Simulation summary

Crystal	Case	Functional	Remark	Highest harmonic frequency of the guest (host atoms fixed) [cm-1]	Rigid-host harmonic frequency ω of guest mode 2 (in descending order of frequency) [cm-1]	Rigid-host harmonic frequency ω of guest mode 3 (in descending order of frequency) [cm-1]	4th highest harmonic vibrational wavenumber of the guest in the rigid glass [cm-1]	5th highest harmonic vibrational wavenumber of the guest in the rigid glass [cm-1]	6th highest harmonic vibrational wavenumber of the guest in the rigid glass [cm-1]
densified amorphous SiO2	one N2 molecule, at one cell's lowest site, centred 2.83 Å from the nearest atom of the undisturbed glass, closest contact N to O 2.70 Å, at rest	r²SCAN+rVV10	the glass is a bond-switching model	2490	210	190	130	100	70